DFT results

r²SCAN predicts that a Ge–C defect pair (Ge_Si–C_Si) in 4H-carborundum (4H polytype, charge 0, Cs symmetry, local vibrational mode: the 3rd highest of 4, in a phonon gap) (remark: its lab check passed, but had no case like this) has a ¹²C→¹³C isotope shift of the harmonic frequency for the defect's C atom of -3.1 cm-1.

r²SCAN gives C on Si's site next to interstitial N in diamond cubic Si [Fd-3m] (charge -1, Cs symmetry, local vibrational mode: the 4th highest of 5) a ¹²C→¹³C isotope shift of the harmonic frequency for the defect's C atom of -18.8 cm-1 and a change in harmonic wavenumber when one silicon-28 atom 1.63 Å from the defect's nitrogen is replaced by silicon-30 of -2.3 cm-1.